Simulation summary

Compound & Symmetry & System & Functional & Remark & Result \\
\hline
wurtzite BeO & No. 186 & interstitial Si & r²SCAN & the spin is unsure; a lower state may be missing & unpaired electrons (charge +4) 0.0; unpaired electrons (charge +2) 0.0; unpaired electrons (charge 0) 0.0; unpaired electrons (charge -1) 1; unpaired electrons (charge -2) 0.0; unpaired electrons (charge -4) 0.0 \\
3R-MoS$_2$ & No. 160 & Al at the Mo position & r2SCAN+rVV10 & the spin is unsure & unpaired electrons (charge -2) 1; unpaired electrons (charge -3) 0.0; local moment on the Al atom (charge -2, in its PAW sphere) 0.01 μB \\
cubic BP & - & interstitial Zn & r²SCAN & a lower state may be missing; the spin is unsure & unpaired electrons (charge +2) 0.0; unpaired electrons (charge +1) 1; local moment on the Zn atom (charge +1, in its PAW sphere) 0.07 μB \\
HfZrO$_4$ & No. 2 & interstitial N, ordered phase of the alloy & r²SCAN & the spin is unsure; a lower state may be missing & unpaired electrons (charge +3) 0.0; unpaired electrons (charge +2) 1; unpaired electrons (charge +1) 0.0; unpaired electrons (charge -1) 0.0; local moment on the N atom (charge +2, in its PAW sphere) 0.52 μB \\
B-Ta$_2$O$_5$ & - & interstitial Zn & r²SCAN & a lower state may be missing & unpaired electrons (charge +2) 0.0; unpaired electrons (charge +1) 1 \\
alpha-Al2O3 & R-3c & interstitial Cr & r²SCAN & a lower state may be missing; the guest may have taken a host atom's site & unpaired electrons (charge +4) 2; unpaired electrons (charge +3) 3; local moment on the Cr atom (charge +4, in its PAW sphere) 1.87 μB; local moment on the Cr atom (charge +3, in its PAW sphere) 2.62 μB \\
cristobalite-like GeSe$_2$ & No. 122 & vanadium at the Ge position & r2SCAN+rVV10 & - & unpaired electrons (charge +1) 0.0; unpaired electrons (charge 0) 1; unpaired electrons (charge -1) 2; unpaired electrons (charge -3) 2; local moment on the V atom (charge 0, in its PAW sphere) 1.12 μB; local moment on the V atom (charge -1, in its PAW sphere) 1.81 μB \\
InAl$_7$N$_8$ & No. 8 & interstitial As, ordered phase of the alloy & r²SCAN & the spin is unsure; a lower state may be missing; the guest may have taken a host atom's site & unpaired electrons (charge +5) 0.0 \\